DFT results

Compound, Symmetry, System, Method, Remark, Result
PtRh, P4/mmm, -, rSCAN, doubtful, Fermi velocity averaged over the Fermi surface 3.949 10⁵ m/s
PdPtNb₂, P4/mmm, -, DFT-r2SCAN, doubtful, Fermi velocity averaged over the Fermi surface 5.231 10⁵ m/s
AgPdY₂, P4/mmm, "+2% (110) biaxial strain, out-of-plane dimension fixed", DFT (LDA), doubtful, Fermi velocity averaged over the Fermi surface 4.593 10⁵ m/s; energy difference ΔE with respect to the unstrained lattice 10.14 meV/atom
CdAu₂Ce, Fm-3m, -, WC, doubtful, Fermi velocity averaged over the Fermi surface 2.254 10⁵ m/s